DFT results

According to r2SCAN, Ba3AgSb2O9 in P-3m1, #164 has an elastic constant (C11) of 221 GPa, an elastic constant (C12) of 87.3 GPa, an elastic constant (C13) of 83.4 GPa, an elastic constant (C33) of 231 GPa, an elastic constant (C44) of 34.6 GPa and an elastic constant (C14) of -12.9 GPa.

According to r2SCAN, Ta4VB6 in Cmmm, #65 has an elastic constant (C11) of 609 GPa, an elastic constant (C12) of 132 GPa, an elastic constant (C13) of 172 GPa, an elastic constant (C22) of 604 GPa, an elastic constant (C23) of 171 GPa and an elastic constant (C33) of 513 GPa.

At the r2SCAN+U level, MgW2O6 in Pmn2_1, #31 shows an elastic constant (C44) of 120 GPa, an elastic constant (C55) of 58.4 GPa and an elastic constant (C66) of 62.9 GPa.

At the r2SCAN+rVV10 level, C12H8O4 in P-1, #2 shows an elastic constant (C45) of -23.2 GPa, an elastic constant (C46) of 12.0 GPa and an elastic constant (C56) of -4.8 GPa.